Simulation summary

Compound	Symmetry	System	Functional	Ionization energy [eV]
TiSiC2	P63mc	(10-10) surface, 13.8 Å film	DFT-PBE	3.31